First-principles data

- orthorhombic Sr$_{2}$Au$_{2}$Al(100) surface (Fdd2), 8.1 Å slab: HSEsol (remark: doubtful: it includes the strain energy of another functional's geometry) surface energy 0.75 J/m²
- tetragonal Sr$_{2}$Pt$_{4}$Zn$_{3}$In (P$\bar{4}$m2), neutral antisite Sr on the Pt sublattice (site 1 of 3), 30-atom supercell, elemental reference states: GGA-PBEsol formation energy 2.16 eV
- tetragonal MoMnIr$_{2}$ (P4/mmm): PBEsol+DMFT largest lasting moment of a d shell in the paramagnet 1.156 μB, largest instantaneous moment of a d shell 2.311 μB
- tetragonal Y$_{2}$Rh$_{4}$AlGe$_{3}$ (P$\bar{4}$m2): BEEF-vdW formation energy -0.86 eV per atom
- rhombohedral Pt$_{3}$Ag$_{2}$(10$\bar{1}$1) surface (R$\bar{3}$m), 9.6 Å slab: GGA-PBEsol surface energy 1.83 J/m²
- triclinic CsHIF$_{7}$(100) surface (P$\bar{1}$), 10.2 Å slab: GGA-PBEsol ionization energy 7.64 eV
- Zr6InAl (Pm-3), neutral In vacancy, 32-atom cell, from the pure elements: SevenNet-l3i5 (machine-learned potential) formation energy 2.54 eV
- hexagonal Mg$_{3}$Hf$_{3}$Zr(0001) surface (P6$_{3}$/m), 7.4 Å slab: PET-MAD-S 1.6 (machine-learned potential) surface energy 1.45 J/m²
- Sc6Zn5Sn, (010) film, about 7 Å thick ({110} on the underlying cubic axes), with Zr for the outermost Sc: r²SCAN work function 3.86 eV
- CdAl4As4S (R3m), Zn substituting for Al (site 3 of 4), 1 in 16: LDA (remark: doubtful: it includes the strain energy of another functional's geometry) substitution energy 1.62 eV
- tetragonal BaAgGaGe$_{2}$ (I$\bar{4}$m2): LDA density of states within about 0.2 eV of the Fermi level 0.275 states/eV per atom
- cubic WAl(001) surface (Fd$\bar{3}$m), 10.9 Å slab: r²SCAN surface energy 2.73 J/m²
- YPSe$_{4}$, Sb dopant on a P site in a sheet, on 1 of 6 sublattice sites: r²SCAN ionization energy 6.31 eV
- tetragonal Ti$_{4}$Fe$_{5}$Al (P4/mmm): GGA-PBEsol (remark: without LO-TO splitting) highest zone-center phonon 406 cm⁻¹
- orthorhombic AlAsO$_{4}$ (Cmmm), N dopant on an O site (next to 2 Al and 1 As), on 1 of 32 sublattice sites: r²SCAN+rVV10 net spin moment of the cell 1 μB, largest spin moment on one atom 0.666 μB
- Zr2Co3Si4 (Cmce), (110) surface, 7.2 Å film: r²SCAN mean distance to the nearest neighbour 2.355 Å, distance between the film's outermost nuclei 6.419 Å, shortest distance between two atoms 2.235 Å